Calculated properties

r2SCAN+D3(BJ) predicts that a free-standing 2D crystal of VZrS₂Se₂ (#10) (1-layer) has an energy of formation of -1.18 eV per atom.
PET-OMAD-S (machine-learned potential) predicts that Y₆C₂NTe₃ (#12) has an energy of formation of -1.15 eV per atom.
DFT (r2SCAN) gives Fe₄Si₅Ge₃ (#5) an energy of formation of 0.10 eV per atom.
DFT (PBEsol) predicts that Zn₂HgCdS₃Se (#8) has an energy of formation of -0.58 eV per atom.
BEEF-vdW gives Cs₅H₄Br (#12) (remark: doubtful: it includes the strain energy of another functional's geometry) an energy of formation of -0.55 eV per atom.
DFT (PBEsol) gives Ca₂Pt₂Pd₂P₃ (calcium platinum palladium phosphide) (#119) an energy of formation of -1.00 eV per atom.
PET-MAD-S 1.6 (machine-learned potential) gives Fr₂Sb₂As (#69) an energy of formation of -0.45 eV per atom.
r2SCAN+D3(BJ) gives NaAlP2Se6 (C2) an energy of formation of -0.60 eV per atom.
DFT (r2SCAN) gives the Cu-Al-Ag compound Cu₁₂Al₃Ag (#12) an energy of formation of -0.12 eV per atom.
TM predicts that the Pt-Ag compound Pt₄Ag (#12) (remark: doubtful: it includes the strain energy of another functional's geometry) has an energy of formation of 0.03 eV per atom.
DFT (r2SCAN) gives Au3Sn4 (C2/m) an energy of formation of -0.10 eV per atom.
r2SCAN+SOC predicts that MgLaRhGe₂ (magnesium lanthanum rhodium germanide) (#119) (remark: doubtful: it includes the strain energy of another functional's geometry) has an energy of formation of -0.78 eV per atom.
DFT (r2SCAN) gives the Sr-Mg-In compound Sr₂MgIn₂ (#127) an energy of formation of -0.39 eV per atom.
MS1 gives HgPbO₃ (mercury lead oxide) (#148) (remark: doubtful: it includes the strain energy of another functional's geometry) an energy of formation of -0.57 eV per atom.
hybrid DFT (HSE06) gives InSn₂Se₄ (indium tin selenide) (#122) (remark: doubtful: it includes the strain energy of another functional's geometry) an energy of formation of -0.43 eV per atom.
DFT (PBEsol) gives Sr₄SnPbS₆ (strontium tin lead sulfide) (#5) an energy of formation of -1.62 eV per atom.
DFT-LDA predicts that TiMoN (titanium molybdenum nitride) (#129) (remark: doubtful: it includes the strain energy of another functional's geometry) has an energy of formation of -1.34 eV per atom.
hybrid DFT (HSE06) predicts that the Zr-Ti-Pd compound ZrTiPd₂ (#123) (remark: doubtful: it includes the strain energy of another functional's geometry) has an energy of formation of -0.64 eV per atom.
DFT (r2SCAN) predicts that ZnSr₂SbP (#46) has an energy of formation of -1.02 eV per atom.
DFT-LDA predicts that Sn₂ZnO₃ (tin zinc oxide) (#31) has an energy of formation of -1.28 eV per atom.
rev-vdW-DF2 gives a free-standing 2D crystal of PdTa₂Te₆ (palladium tantalum telluride) (#12) (1-layer) (remark: doubtful: it includes the strain energy of another functional's geometry) an energy of formation of -0.17 eV per atom.
DFT-LDA predicts that Mg₂Cu₄SiGeSe₇S (#6) (remark: doubtful: it includes the strain energy of another functional's geometry) has an energy of formation of -0.47 eV per atom.
r2SCAN-L predicts that MgSc3Fe2 (P4/mmm) (remark: doubtful: it includes the strain energy of another functional's geometry) has an energy of formation of -0.06 eV per atom.
r2SCAN+D3(BJ) gives Sb4As2Te3Se (Cm) an energy of formation of -0.08 eV per atom.